Computed values

Within HSE06 + Boltzmann transport with a constant mean free path, Li$_2$PdIn in F-43m, No. 216 (r2SCAN-optimized geometry) (remark: the same calculation in r2SCAN missed its lab check; the mean Hall coefficient's sign depends on the scattering that is assumed) is found to have a low-field Hall coefficient R$_0$ at T = 295 K of -0.045 ×10⁻¹⁰ m³/C.
Within transition-state theory on optB88-vdW//r2SCAN+rVV10, the reaction O-H* + AlMe2(OiPr) → O-AlMe(OiPr)* + CH4 (AlMe2(OiPr) = isopropoxodimethylaluminium) at a full inhibitor layer of aniline (bound by aniline + OH* → C6H6N* + H2O; 4.5 per nm²), less one molecule per cell, on amorphous Al2O3 with 7.2 OH per nm² (1.11 nm² cell, gas at 10 Pa) (remark: not checked against measurements; an unconfirmed saddle; one patch of a glass that a learned potential made; other bonds change too; the slab has a lower form; with estimated vibrations) is found to have an Arrhenius activation energy for reaction from the adsorbed state (250 °C) of 0.65 eV, a log10 of the forward rate constant from the adsorbed state (s⁻¹) at 250 °C of 6.2, a log10 of the backward rate constant (s⁻¹) at 250 °C of 2.3 and a log10 of the fraction of impinging molecules that react at 250 °C of -6.7.
Within ωB97X-D3(BJ), gaseous NbF5(C2H4)⁻ (doublet, anion of: (ethylene)pentafluoroniobium) is found to have a maximum Hirshfeld spin population on a single F atom of 0.06 and a Hirshfeld spin population on the ethylene ligand of 0.27.
Within r2SCAN, LaRu3B2 in P6/mmm (r2SCAN structure) is found to have a Sharvin conductance per unit area through the (0001) plane of 0.751 ×10¹⁵ S/m², a Sharvin conductance per unit area through the (10-10) plane of 0.631 ×10¹⁵ S/m², a Sharvin conductance per unit area through the (11-20) plane of 0.629 ×10¹⁵ S/m² and a Sharvin conductance per unit area through the (10-11) plane of 0.762 ×10¹⁵ S/m².
Within ωB97X-D3(BJ), gaseous Ir(CO)2⁻ (singlet, anion of: dicarbonyliridium) is found to have a q$_{Hirshfeld}$(Ir) of -0.33 e and a Hirshfeld charge on each CO ligand of -0.34 e.
wurtzite GaN doped with 50% Sc on the cation sites ((0001) film, +1% biaxial strain, one Ga$_{24}$Sc$_{24}$N$_{48}$ SQS) was studied in LDA (remark: not checked against measurements), where its unit-cell parameter a equals 3.392 Å and its c equals 4.904 Å.
Within HSE06//r2SCAN+rVV10, the removal of one surface atom as SiF4(g) on initially bare α-quartz SiO2(0001), closed by siloxane bridges, after replacing 2.8 O per nm² by 2 F each (1.44 nm² cell) (remark: not checked against measurements; a rebuilt layer, which a real surface needn't reach; an upper bound) is found to have a minimum removal energy over the sites sampled, any ligands coming from the surface of 1.31 eV.
Within harmonic transition-state theory on RPBE//rev-vdW-DF2, WBr5* → WBr4* + Br* on the Si-terminated tetragonal WSi2(112) surface (remark: the barrier may be too low, as DFT didn't follow the whole path) is found to have a log10(k$_f$/s⁻¹) at 200 °C of 13.0, a log10(k$_f$/s⁻¹) at 300 °C of 12.9, a log10(k$_f$/s⁻¹) at 400 °C of 12.9 and a common logarithm of the reaction probability per molecule striking the surface from the gas at 300 °C of 0.0.
Within r2SCAN, an O atom (bonded to 2 In and 2 Zn at 1.95 to 2.35 Å) in amorphous In-Ga-Zn oxide (In:Ga:Zn = 5:1:3) (defect-free, quenched sample 4) (remark: such values missed their lab check; a learned potential made the glass) is found to have a nuclear quadrupole coupling constant C_Q of ¹⁷O of 2.30 MHz and an EFG tensor asymmetry of 0.69.
Within r2SCAN+rVV10, partially F-substituted Si(100)-(2×1) with one OH and one H per dimer and all OH on the same side of the row, 0.8 OH nm⁻² exchanged for F (1.18 nm² slab cell) is found to have a mean atoms-in-molecules (AIM) charge by Bader partitioning for added F with Si coordination number 1 of -0.89 e and an average F–Si bond length of added F bonded to 1 Si of 1.619 Å.
Within LAK on r2SCAN geometries, an O atom (bonded to 4 In; 3.51 Å from the defect) at an O vacancy (charge 0; the missing O was bonded to 2 In and 1 Ga; nearest metals In at 1.7 Å, In at 1.7 Å, Ga at 2.6 Å, Ga at 3.1 Å and Ga at 3.3 Å) in amorphous In-Ga mixed oxide with a molar In-to-Ga ratio of 2:1 (remark: such values missed their lab check; a learned potential made the glass; it may ionize in a larger cell) is found to have a nuclear quadrupole coupling constant C_Q of ¹⁷O of -2.12 MHz.
a single O adatom on Ir(111) was studied in transition-state theory on RPBE with r2SCAN+rVV10's prefactor (remark: the same calculation in r2SCAN+rVV10 missed its lab check on barriers), where its rate constant k$_{hop}$(25 °C) per path, easiest direction equals 150000 s⁻¹, its rate constant k$_{hop}$(100 °C) per path, easiest direction equals 5.7e+06 s⁻¹, its rate constant k$_{hop}$(250 °C) per path, easiest direction equals 3.5e+08 s⁻¹ and its rate constant k$_{hop}$(400 °C) per path, easiest direction equals 3.4e+09 s⁻¹.
An O atom (bonded to 1 In and 3 Zn at 2.01 to 2.33 Å) in amorphous indium gallium zinc oxide with an atomic ratio of In:Ga:Zn = 1:3:6 (quenched structure 4, no defects) was studied in r2SCAN (remark: such values missed their lab check; a learned potential made the glass), where its nuclear quadrupole coupling constant C_Q of ¹⁷O equals 4.47 MHz and its EFG tensor asymmetry equals 0.49.
Within r2SCAN on r2SCAN+rVV10 geometries, a Br atom (bonded to Ru of the surface) of reacted Br2 (split into 2 × Br (on Ru)) on Ru(0001), with a full layer of H in fcc hollows (coverage 0.99 per nm²) (remark: other products may be lower) is found to have a Bader atomic charge q(Br) in the electronic ground state of -0.41 e, a Bader charge on core-ionised Br, counting the hole's positive charge of 0.04 e and a core-hole-induced increase in the adsorbate's Bader electron count (overestimates CT) of 0.61.
Within HSE06 on r2SCAN geometries, a Zn atom (bonded to 4 O and 1 H; to 4 O without the defect; 1.73 Å from the defect) at interstitial H (charge -1; as H on metal; nearest metals Zn at 1.7 Å, Zn at 1.7 Å, Zn at 2.6 Å, In at 3.0 Å and Zn at 3.1 Å) in amorphous In-Zn mixed oxide with a molar In-to-Zn ratio of 1:3 (remark: such values missed their lab check; a learned potential made the glass; usually not the lowest form at this charge; includes a lasting rearrangement of the glass) is found to have a ⁶⁷Zn quadrupolar coupling constant C_Q of 19.0 MHz.
Within RPBE//rev-vdW-DF2, Al(CH$_3$)I(ads) → Al(CH$_3$)(ads) + I(ads) on the Mo(110) surface (remark: an adsorbate has partly split; a pose with a barely broken bond is lower; an earlier saddle may be higher; the top lies below the separated reactants or products) is found to have a forward activation barrier from the adsorbed reactant of -0.05 eV.
an O vacancy holding two H in amorphous In-Ga-Zn oxide (In:Ga:Zn = 4:2:3) (mean over sites) was studied in HSE06 (remark: a learned potential made the glass; not checked against measurements; in r2SCAN it would probably ionise first at some sites), where its smallest activation energy for an elementary H jump between metal cations, charge state 0 equals 0.66 eV.
A random distribution of Cu on the Al sublattice of RhAl (rhodium aluminide) in Pm-3m, No. 221 (Al-site fraction 6%, overall site fraction 2.8/100) was studied in r2SCAN on PBEsol geometries, where its DOS at E$_F$ equals 0.14 states/(eV atom).
O interstitial in an amorphous Ga-Zn mixed oxide (Ga:Zn = 5:1 by moles of metal) (charge -2, as an oxide ion, with O bonded to Ga at 1.85 Å, Ga at 1.86 Å, Zn at 1.88 Å) was studied in r2SCAN (remark: a learned potential made the glass), where its wavenumber of the highest harmonic normal mode of the defect in a frozen host equals 711 1/cm and its Bader charge on that O atom equals -1.31 e.
Within r2SCAN, Ni at the Rh(111)/α-Al$_2$O$_3$(0001) coincidence interface with Al-terminated α-Al$_2$O$_3$ (0.75 nm² of interface per solute atom, surface cell ratio 3:1, relative rotation 30°, residual Al$_2$O$_3$ strain -2.2% / -2.2%) (remark: not checked against measurements; an idealized interface, with no sites tried inside the Al2O3; the cell's two interfaces act on each other across the thin layer; the host has moments that may be an artifact) is found to have an energy change on moving the solute from a substitutional site in bulk Rh to the most stable segregation site of -0.26 eV.
the gas-phase dissociation HCOF → CHF + O was studied in PBE0-D3(BJ)//ωB97X-D3(BJ) (remark: not checked against measurements), where its dissociation energy at 0 K equals 8.11 eV.
Within RPBE//rev-vdW-DF2, SiH$_2$CH$_3$(ads) → CH$_3$(ads) + SiH$_2$(ads) on ScSi(010) (Sc/Si termination, cell axes c < a < b) (remark: not checked against measurements; the program warned about an electronic state) is found to have a reaction energy at infinite separation of the adsorbed species of 0.26 eV.
the reaction Ti(CH3)(NH3)Cp2* → Ti(CH3)(NH2)Cp2* + H* on N/Ti-terminated TiN(100) was studied in r2SCAN+rVV10//rev-vdW-DF2 (remark: the same calculation in rev-vdW-DF2 missed its lab check), where its forward activation barrier from the adsorbed reactant equals 0.63 eV.
Within r2SCAN+rVV10, polar Pca2₁ orthorhombic HfO$_2$ ((111) thin film under +3% biaxial strain) is found to have a mean Hf charge state from Bader partitioning, positive for electron loss of 2.74 e and a mean O charge state from Bader partitioning, positive for electron loss of -1.37 e.
An As substitutional on Si (As$_{\mathrm{Si}}$) in beta-silicon nitride (total magnetic moment 1 μB for q = -2 and 0 μB for q = -3) was studied in HSE06 (remark: it has rearranged away from the named sites; one charge is never the lowest (negative U)), where its total mass-weighted distortion ΔQ (-2/-3) equals 2.71 amu^½ Å and its ΔR$_{max}$ between charge states -2 and -3 equals 0.26 Å.
a reaction intermediate of MoI$_4$ + BH$_3$ → MoHI$_3$ + BH$_2$I (ligand exchange, gas phase) (S = 1, with both the original and the newly formed bonds) was studied in ωB97M-V//ωB97X-D3(BJ) (ωB97X-V for some structures) (remark: not checked against measurements), where its ΔH(298 K) relative to separated reactants equals -78.8 kJ/mol.
A Ga atom (bonded to 4 O; 3.14 Å from the defect) at an O vacancy (charge 0; the missing O was bonded to 3 Ga; nearest metals Ga at 1.6 Å, Ga at 1.6 Å, Ga at 3.0 Å, Ga at 3.1 Å and Ga at 3.8 Å) in amorphous Ga$_2$O$_3$ was studied in HSE06 on r2SCAN geometries (remark: such values missed their lab check; a learned potential made the glass; the sign means little, as η is near 1), where its NQCC C_Q for Ga-71 equals -29.7 MHz.
Within rev-vdW-DF2, CH$_2$C(O)CHC(CH$_2$)O(ads) on Ni(111) is found to have a nearest surface Ni distance from adsorbate C of 2.01 Å, a nearest surface Ni distance from adsorbate O of 1.94 Å, a max. C-C bond length (adsorbate) of 1.47 Å and a maximum C–O bond distance in the adsorbate of 1.36 Å.
Within r2SCAN, Ce-substituted Pca2₁ HfO$_2$, 6.25% of cation sites ((001) film, -3% biaxial strain, Hf$_{30}$Ce$_2$O$_{64}$ SQS cell, single domain, axis 1 = long axis, axis 3 ∥ P (fluorite reference)) (remark: not checked against measurements; functionals disagree widely) is found to have a d33,f (clamped film, out-of-plane) of -0.94 pm/V.
The reaction HfCp2Cl2 → Hf(C5H5)2Cl* + Cl* (HfCp2Cl2 = dichlorobis(cyclopentadienyl)hafnium) at a full inhibitor layer of butanethiol (bound by BuSH → C4H9* + S* + ½ H2; 2.7 per nm²), less one molecule per cell, on bare W(110) slab (lateral cell area 1.48 nm², under 10 Pa of gas) was studied in transition-state theory on r2SCAN+rVV10 (remark: not checked against measurements; the inhibitors move aside, over an unknown barrier; with estimated vibrations), where its log10 of the forward rate per site in s⁻¹ at 250 °C, ignoring the reverse reaction equals 4.1.
Within HSE06, molecular O$_2$ at an interstitial site in a-InGaZnO$_4$ with a reduced density of 5.53 g/cm³ (site next to a void, relaxing at q = 0 to triplet O$_2$ with one O–Zn bond of 2.38 Å and no metal bond on the other O) (remark: a learned potential made the glass; not checked against measurements, and a related check on crystals missed; one site in one model) is found to have a transition level (0/-2) below E$_c$ of 0.37 eV, an acceptor level (0/-1) below E$_c$ of 0.56 eV and a double acceptor level (-1/-2) below E$_c$ of 0.17 eV.
An In atom (neighbours O at 2.05, 2.06, 2.08 and 2.11 Å; nearest metal Zn at 3.10 Å; 3.49 Å from the defect) at interstitial H (charge +1; as a hydroxyl; nearest metals Zn at 2.5 Å, In at 2.7 Å, Zn at 2.8 Å, Ga at 3.0 Å and Zn at 3.0 Å) in amorphous indium gallium zinc oxide with an atomic ratio of In:Ga:Zn = 1:3:2 was studied in LAK ΔSCF on r2SCAN geometries (remark: not checked against measurements; a learned potential made the glass; without the cell's charged background, about 0.2 eV higher per unit of positive charge), where its In 3d BE shift vs. mean In BE of the defect-free film equals 0.07 eV.